| crystal | symmetry | case | method | remark | ΔE_sub [eV] |
|---|---|---|---|---|---|
| NbSn4S8Se2 | P-3m1 | Pb substituting for Sn (next to 3 S and 3 Se), 1 in 16 | SG4 | doubtful: it includes the strain energy of another functional's geometry | 1.4 |
| Mo1 Si2 V5 | P-4m2, tetragonal | vanadium-site zirconium (Zr_V) (site 1 of 2), 1 in 20 | DFT (PBEsol) | - | 1.4 |
| alpha-Ta2C | P-3m1 | La substituting for Ta, 1 in 18 | HSE06 hybrid DFT | - | 5.1 |
| Ba3 O9 W2 | R-3m, rhombohedral | barium-site strontium (Sr_Ba) (site 1 of 2), 1 in 12 | r²SCAN+SOC | - | -0.1 |
| tantalum disilicide | P3_112, trigonal | tantalum-site gallium (Ga_Ta), 1 in 9 | HSE06 hybrid DFT | doubtful: it includes the strain energy of another functional's geometry | 4.5 |
| Al1 Ga1 Zr4 | P4/mcc, tetragonal | gallium-site zinc (Zn_Ga), 1 in 4 | PET-MAD-S 1.6 (machine-learned potential) | - | 0.9 |
| Ba2 Ge1 Se4 | P2_1/m, monoclinic | selenium-site tellurium (Te_Se) (site 2 of 3), 1 in 16 | optB88-vdW | doubtful: it includes the strain energy of another functional's geometry | 0.6 |
| S4 Sn3 Te4 V1 | P3m1, trigonal | sulfur-site arsenic (As_S) (site 4 of 4), 1 in 12 | BEEF-vdW | doubtful: it includes the strain energy of another functional's geometry | 1.5 |
| Ga2 In3 N5 | I-4m2, tetragonal | indium-site cadmium (Cd_In) (site 2 of 2), 1 in 15 | r2SCAN meta-GGA | - | 2.3 |
| As1 Ga1 In1 N1 | Cm, monoclinic | nitrogen-site phosphorus (P_N) (next to 1 Ga and 3 In), 1 in 8 | r²SCAN+rVV10 | - | -0.3 |
| Fe2 Sn1 Ta1 | Fm-3m, cubic | tin-site antimony (Sb_Sn), 1 in 8 | MS0 | not the ground state; doubtful: it includes the strain energy of another functional's geometry | -0.1 |
| Hg1 Te3 Zn2 | C2, monoclinic | mercury-site silver (Ag_Hg), 1 in 4 | DFT (PBEsol) | - | 0.4 |
| Cd5 S3 Se2 | Immm, orthorhombic | sulfur-site phosphorus (P_S) (site 1 of 2), 1 in 9 | r²SCAN+SOC | doubtful: it includes the strain energy of another functional's geometry | 2.4 |
| GaAlPSb | P-4m2 | S substituting for P (next to 4 Al), 1 in 8 | DFT-LDA | - | -0.1 |
| Ga2 Hf2 Ti1 | P4/mbm, tetragonal | gallium-site lead (Pb_Ga), 1 in 12 | r2SCAN meta-GGA | doubtful | 1.5 |
| MgScPt4Si2 | Amm2 | Cu substituting for Pt (site 2 of 2), 1 in 12 | r²SCAN+SOC | doubtful: it includes the strain energy of another functional's geometry | 1.1 |
| Cr1 Mg3 Pt12 | P4/mmm, tetragonal | platinum-site palladium (Pd_Pt) (site 3 of 5), 1 in 24 | r2SCAN meta-GGA | doubtful | 0.2 |
| CuSiO3 | Pmma | Ge substituting for O (2-fold site), 1 in 24 | r²SCAN+rVV10 | not the ground state | 7.5 |
| Zr5Si4 | P63/mcm | As substituting for Si (13-fold site), 1 in 16 | DFT (PBEsol) | - | -0.7 |
| Ag2PdSn | P-6m2 | Li substituting for Pd, 1 in 9 | DFT (PBEsol) | - | -0.8 |
| As3 Bi1 S6 | P2_1/m, monoclinic | sulfur-site antimony (Sb_S) (site 1 of 6), 1 in 24 | PET-OMat-S+D3(BJ) (machine-learned potential) | - | 0.9 |
| Br2 F1 Ge1 Rb1 | P2_1/m, monoclinic | germanium-site bismuth (Bi_Ge), 1 in 6 | DFT (PBEsol) | - | 1.3 |
| B2 Mo3 | P4/mbm, tetragonal | molybdenum-site magnesium (Mg_Mo) (12-fold site), 1 in 18 | DFT (PBEsol) | doubtful | 0.4 |
| TaWMoP3 | R3 | Hf substituting for W, 1 in 4 | rMS-RPBEl | doubtful: it includes the strain energy of another functional's geometry | -1.6 |
| Mg3Au2In | Pmc21 | Sn substituting for In, 1 in 4 | DFT (PBEsol) | - | 0.1 |
| Ga1 Mg1 | Cmcm, orthorhombic | magnesium-site lead (Pb_Mg), 1 in 12 | SevenNet-l3i5 (machine-learned potential) | - | 0.6 |
| Ag4 Al3 Ca2 Mg1 | P-4m2, tetragonal | magnesium-site manganese (Mn_Mg), 1 in 4 | r2SCAN meta-GGA | - | 0.5 |
| Cu2 Nb1 Zn3 | P4/mmm, tetragonal | zinc-site cadmium (Cd_Zn) (14-fold site), 1 in 12 | r²SCAN+SOC | doubtful: it includes the strain energy of another functional's geometry | 0.5 |
| Hf3Ta4NbC8 | P2/m | Sc substituting for Ta (site 1 of 3), 1 in 8 | HSE06 hybrid DFT | doubtful: it includes the strain energy of another functional's geometry | -0.3 |
| Al4 Mn1 Ni2 | R-3m, rhombohedral | nickel-site copper (Cu_Ni), 1 in 8 | DFT (PBEsol) | - | 0.8 |
| Mg1 O4 Zn3 | Cc, monoclinic | zinc-site copper (Cu_Zn) (site 3 of 3), 1 in 12 | HSE06 hybrid DFT | doubtful: it includes the strain energy of another functional's geometry | 2.4 |
| ScHfPt | Pnma | Ni substituting for Pt, 1 in 8 | MACE-MPA-0 (machine-learned potential) | - | 1.7 |